First-principles data

When NaCl-type ScBi is calculated with LDA, the density of states N(E) averaged over approximately E_F ± 0.2 eV is 0.189 states/eV per atom and the average Fermi velocity is 6.662 10⁵ m/s.
We ran GGA-PBEsol on FeNi5 (P-3m1) (at 2 GPa) and found that its density of states N(E) averaged over approximately E_F ± 0.2 eV is 1.956 states/eV per atom, its spin polarization P close to the Fermi level is -45.60 % and its largest local spin magnetic moment μ_spin is 0.681 Bohr magnetons.